Simulation summary

formula  symmetry  functional  highest spin moment in any atom-centred sphere [Bohr magnetons]
orthorhombic CoBaGe  Cmme  r2SCAN+rVV10  1.44